We ran HSE06 on interstitial Ta in YAG (Y3Al5O12) in Ia-3d (remark: a lower state may be missing; spin-orbit coupling matters here, and is left out; less sure for a partly filled d or f shell; the host's gap may be too narrow; this method missed its lab check) and found that its transition level above valence band (+1/-1) is 5.80 eV and its transition level below conduction band (+1/-1) is 0.50 eV.
We ran PBEsol on rhodium in Fm-3m, no. 225 (pure shear stress on the (111) plane in the [1-10] direction) (remark: not checked against measurements) and found that its engineering shear strain at the peak stress is 15.3 %.
We ran r2SCAN on an O atom (bonded to 1 Ga and 3 Zn at 1.91 to 2.03 Å) in amorphous oxide with a metal composition of In:Ga:Zn = 1:1:2 (quenched sample no. 1, free of defects) (remark: such values missed their lab check; a learned potential made the glass; the sign means little, as η is near 1) and found that its quadrupole coupling C_Q of ¹⁷O is 3.71 MHz and its field-gradient asymmetry η is 0.92.
We ran transition-state theory on optB88-vdW//r2SCAN+rVV10 on triethylaluminium adsorbed on a full inhibitor layer of (dimethylamino)trimethylsilane (bound by SiMe3(NMe2) → SiC5H14N* + ½ H2; 2.0 per nm²), less one molecule per cell, on bare molybdenum(110) (surface cell area 1.54 nm², p = 10 Pa) (remark: not checked against measurements; with estimated vibrations) and found that its log10 of the equilibrium fractional coverage by the intact molecule, ignoring reactions (250 °C) is 0.0.
We ran ωB97M-V//PBE0-D3(BJ) on the gas-phase reaction SiH3(NHEt) → SiH2 + EtNH2 (remark: not checked against measurements) and found that its activation enthalpy at 298 K (one step) is 287.2 kJ/mol, its Gibbs energy of activation at 298 K and 1 bar (one step) is 289 kJ/mol, its Gibbs energy of activation at 500 K and 1 bar (one step) is 290 kJ/mol and its Gibbs energy of activation at 700 K and 1 bar (one step) is 290 kJ/mol.
When the aqueous cleavage of the Hf-O bond of Hf(OH)3-OZr(OH)3 (a cluster model of doped or mixed HfO2) by F⁻ (explicit solvation by 3 further H2O, 1 mol dm⁻³ etchant, mechanism in which the metal first coordinates the new ligand) is calculated with r2SCAN-D4/SMD//B3LYP-D4 (remark: this method missed its lab check; the change with temperature is unreliable; the metal has fewer neighbors than in many solids, so may react far more easily than its film; the metal may hold too few waters; ωB97M-V's barriers on metals are below measured ones; forms with a further bridge, which can be much lower, were left out), the log10 of the Eyring rate per bond in s⁻¹ (80 °C, 1 mol/L of etchant) is 4.3.
We ran RPBE on indium in I4/mmm, no. 139 (body-centred tetragonal structure, in tension along [100], other stresses relaxed) (remark: in r2SCAN the structure is unstable, or nearly so, even before it's strained; so low a stress is rough, and there may be a later peak) and found that its true tensile stress (at 10% tensile strain) is 0.65 GPa, its true tensile stress (at 10.3% tensile strain) is 0.65 GPa, its true tensile stress (at 10.6% tensile strain) is 0.64 GPa, its true tensile stress (at 10.9% tensile strain) is 0.62 GPa and its true tensile stress (at 11.2% tensile strain) is 0.64 GPa.
We ran ωB97M-V//r2SCAN+rVV10 on the reaction O-H* + O-Hf(C5H5)(NMe2)2* → (O)2Hf(C5H5)(NMe2)* + HNMe2 (later ligand exchange; following O-H* + HfCp(NMe2)3 → O-Hf(C5H5)(NMe2)2* + HNMe2; the grafted Hf is bonded to two O of the surface) on monoclinic HfO2(-111) with hydroxyl coverages of 2.3 OH/nm² (terminal) and 2.3 OH/nm² (bridging) (surface supercell of 1.31 nm²) (remark: not checked against measurements) and found that its reaction energy (to the separated products) is 1.00 eV, its reaction energy (to the adsorbed products, before desorption) is 0.39 eV and its desorption energy of the gaseous product is 0.61 eV.
When antipolar Pbca Hf0.5Zr0.5O2 co-doped with 3.12% La and 3.12% Al on the cation sublattice and charge-compensated by 1.56% vacancies on the O sublattice (relaxed lattice parameters and positions (zero stress), one Hf15Zr15LaAlO63 SQS, no configurational averaging) is calculated with PBEsol (remark: not checked against measurements), the energy relative to the polar Pca21 phase is -16.0 meV per formula unit.
When Si–Si cleavage through NH3-assisted water attack on SiH2(SiH3)-SiH3 (a molecular model of silicon) in aqueous solution (3 additional explicit H₂O, etchant at 1 mol L⁻¹, associative reaction path) is calculated with ωB97M-V/SMD//B3LYP-D4 (remark: this method missed its lab check; the change with temperature is unreliable), the Gibbs energy barrier at 80 °C (largest rise from the reactants or any minimum reached first) is 95.1 kJ/mol and the log10 of the Eyring rate per bond in s⁻¹ (80 °C, 1 mol/L of etchant) is -1.2.
When a ferromagnetic Ni(100) slab with one P-for-Ni substitution 5.2 Å below the surface is calculated with r2SCAN+rVV10 on rescaled rev-vdW-DF2 geometries (remark: the same calculation in rev-vdW-DF2 missed its lab check on pure metals), the substitution energy (P taken from gaseous PH3 minus 3/2 H2, Ni returned to ferromagnetic solid Ni) is -1.12 eV.
We ran transition-state theory on optB88-vdW//r2SCAN+rVV10 on MoO2Cl2 adsorbed on a full inhibitor layer of (3-aminopropyl)triethoxysilane (bound by APTES + H* → SiC7H18NO2* + C2H6O; 1.4 per nm²) on OH-terminated amorphous SiO2 (4.1 OH nm⁻²) (surface cell area 1.45 nm², p = 10 Pa) (remark: not checked against measurements; one patch of a glass that a learned potential made; the slab has a lower form; with estimated vibrations) and found that its log10 of the equilibrium fractional coverage by the intact molecule, ignoring reactions (400 °C) is -7.2.
When a C atom (bonded to 2 H and 2 C; 1.9 Å above the adsorbate-free surface's top heavy atom) of intact adsorbed butanal on Ru(0001) with a quarter monolayer of atomic oxygen adsorbed at hcp hollows in a (2×2) arrangement (0.99 nm⁻² coverage) is calculated with PBEsol ΔSCF on r2SCAN+rVV10 geometries (remark: not checked against measurements), the core-level C 1s binding-energy shift (relative to C bonded to 2 H and 2 C in gaseous butanal, 1.50 and 1.52 Å from its heavy neighbours, after adding the adsorbate-free surface's work function) is -1.57 eV.
We ran PBE0-D4//rev-vdW-DF2 on solid Pt(C8H5F3NO)2 (C8H5F3NO has SMILES [O-]C(=Cc1ccccn1)C(F)(F)F) (molecular crystal, space group P-1, Z = 2 in the primitive cell) (remark: the same calculation in rev-vdW-DF2 missed its lab check on differences between like compounds) and found that its static sublimation energy (no vibrations) is 141.1 kJ/mol, its sublimation enthalpy at 298 K (estimated as the static energy minus 2RT) is 136.2 kJ/mol and its D4 dispersion part of the static sublimation energy is 158.0 kJ/mol.
We ran ωB97M-V/SMD//B3LYP-D4 with no outer waters on [Bi(CH3N5)(OH)(H2O)5]²⁺ dissolved in water (distorted pentagonal bipyramidal, singlet, ligand bound by 1 ring N, protonated at ring N; ligand, in any protonation state: 5-aminotetrazolate) and found that its HOMO energy is -9.687 eV, its LUMO energy (may be a diffuse state) is 0.496 eV, its continuum solvation energy is -861.0 kJ/mol and its dipole moment (about the center of mass) is 6.86 D.
We ran harmonic transition-state theory on optB88-vdW//rev-vdW-DF2 on the reaction WO2Cl2* + Al* → WO2Cl* + AlCl* on W(110) (remark: the same calculation in rev-vdW-DF2 missed its lab check on barriers; a pose with a barely broken bond is lower; the barrier may be too low, as DFT didn't follow the whole path) and found that its log10 of the forward rate constant in s⁻¹ (200 °C, per site at unit coverages) is 10.4, its log10 of the forward rate constant in s⁻¹ (300 °C, per site at unit coverages) is 10.9 and its log10 of the forward rate constant in s⁻¹ (400 °C, per site at unit coverages) is 11.2.
When the gas-phase dissociative ionization e⁻ + MgH(OEt) → Mg(OEt)⁺ + H + 2 e⁻ is calculated with r2SCAN-D4//ωB97X-D3(BJ) (remark: not checked against measurements), the thermochemical threshold energy at 0 K is 10.16 eV.
We ran PBEsol + Kubo-Greenwood on amorphous-phase Ir65C35 (melt-quenched, frozen ions) (remark: the same calculation in r2SCAN missed its lab check on glasses; some light atoms bonded to each other; a learned potential made the glass) and found that its residual resistivity is 161 μΩ cm.
We ran B2GP-PLYP-D3(BJ)//ωB97X-D3(BJ) on the gas-phase electron-impact dissociative ionization e + InHFCl → InHCl⁺ + F + 2e (remark: not checked against measurements) and found that its thermochemical threshold energy at 0 K is 12.12 eV.
When the Σ37 (743)[-111] symmetric tilt grain boundary in bcc Ta is calculated with r2SCAN (remark: not checked against measurements; the work of separation may be too high; may not be converged; may depend on the cell's size), the work of separation is 4.98 J/m².
When Ti3P-type Nb3Si in P42/n is calculated with RPBE//rev-vdW-DF2, the harmonic enthalpy of formation at 298 K is -0.442 eV/atom.
When the reaction BF* → B* + F* on Ir(111) is calculated with RPBE//rev-vdW-DF2 (remark: not checked against measurements), the reaction energy (each species adsorbed separately) is 2.25 eV.
When the reaction Hf(NMe2)4 → C8H23HfN4* + H* (by C-H scission; Hf(NMe2)4 = tetrakis(dimethylamido)hafnium) at a full inhibitor layer of 3-hexyne (bound by hexyne → C6H9* + ½ H2; 3.0 per nm²), less one molecule per cell, on bare platinum(111) (surface cell area 1.67 nm², p = 10 Pa) is calculated with transition-state theory on optB88-vdW//r2SCAN+rVV10 (remark: not checked against measurements; assumes that the H is carried off; with estimated vibrations), the log10 of the net rate per site in s⁻¹, ignoring competing reactions (150 °C) is 2.2, the log10 of the net rate per site in s⁻¹, ignoring competing reactions (250 °C) is 0.6 and the log10 of the net rate per site in s⁻¹, ignoring competing reactions (350 °C) is -0.4.
When the aqueous cleavage of the Si-Si bond of SiH2(OH)-SiH2BH3⁻ (a cluster model of boron-doped silicon) by HF2⁻ (3 additional explicit H₂O, etchant at 1 mol L⁻¹, associative reaction path) is calculated with ωB97M-V/SMD//B3LYP-D4 (remark: this method missed its lab check; continuum solvation is poor at so high a charge), the gas-phase electronic part of the Gibbs energy barrier at 25 °C is 304.7 kJ/mol, the continuum solvation part of the Gibbs energy barrier at 25 °C is -232.5 kJ/mol, the zero-point part of the Gibbs energy barrier at 25 °C is 3.5 kJ/mol, the thermal enthalpy part of the Gibbs energy barrier at 25 °C is -4.1 kJ/mol and the entropic (-TΔS) part of the Gibbs energy barrier at 25 °C is 61.6 kJ/mol.
We ran r2SCAN+rVV10//PBE0-D3(BJ) on the gas-phase reaction MoOF3 → MoF3 + O (remark: not checked against measurements) and found that its reaction enthalpy at 298 K is 613.5 kJ/mol.
When an excess Na atom in non-crystalline Si4O5N2 (q = +1, midgap Fermi level, mean over the most stable site in each supercell) is calculated with r2SCAN+rVV10 on r2SCAN geometries (remark: not checked against measurements; a learned potential made the glass), the solution energy (against bulk Na) is -1.59 eV and the solution energy (against a free Na atom) is -2.72 eV.
We ran LDA on polar orthorhombic (Pca21) Hf0.5Zr0.5O2 with Ti on 6.25% of the cation sites ((111) film, +2% biaxial strain, Hf15Zr15Ti2O64 SQS cell, single domain, axis 1 = long axis, axis 3 ∥ P (fluorite reference)) (remark: not checked against measurements) and found that its elastic constant C11 is 294 GPa, its elastic constant C22 is 370 GPa, its elastic constant C33 is 368 GPa, its elastic constant C23 is 111 GPa, its elastic constant C13 is 76 GPa and its elastic constant C12 is 100 GPa.
We ran r2SCAN+rVV10 on perovskite CaTiO3 with 4 Ca replaced by La and 4 Ti by Al in a supercell of 8 formula units (P1, one SQS, σij = 0) (remark: not checked against measurements) and found that its mean bond length of Al is 1.908 Å, its shortest bond of Al is 1.873 Å, its effective coordination number of Al is 6, its largest displacement of Al from its ideal site is 0.05 Å and its largest displacement of O from its ideal site is 0.50 Å.
We ran r2SCAN with semicore states on an O atom (bonded to 3 Ga at 1.86 to 1.94 Å) (the lower in coupling of 2 such) in Ga2O3 in the amorphous state (quenched sample no. 4, free of defects) (remark: such values missed their lab check; a learned potential made the glass) and found that its quadrupole coupling C_Q of ¹⁷O is 5.88 MHz.
We ran PBEsol on HSE06 geometries on zinc incorporated on the aluminum sublattice (Zn_Al) in α-alumina (charge +1, spin 1, about C3 symmetry, nucleus: Al with 6 O at 1.84 to 1.96 Å, 1.9 Å from the atom with the most spin, mean of 3 alike) and found that its net spin on the atom (in its Voronoi cell) is -0.002 electrons.
We ran r2SCAN-D4/SMD//B3LYP-D4 on the aqueous cleavage of the W-O bond of WO2(OH)-OWO2OH (a cluster model of WO3) by HBr (3 further explicit waters, etchant at 1 mol/L, its parts already together, a path on which the metal first binds the new group) (remark: this method missed its lab check; the change with temperature is unreliable; the metal has fewer neighbors than in many solids, so may react far more easily than its film; the metal may hold too few waters; ωB97M-V's barriers on metals are below measured ones; forms with a further bridge, which can be much lower, were left out) and found that its log10 of the Eyring rate per bond in s⁻¹ (80 °C, 1 mol/L of preassociated etchant) is 4.8.
We ran B2GP-PLYP-D3(BJ)//ωB97X-D3(BJ) on the gas-phase dissociation Cr(acac)2 → Cr(acac) + acac (acac: acetylacetonato) (remark: not checked against measurements) and found that its bond dissociation energy at 0 K is 5.52 eV.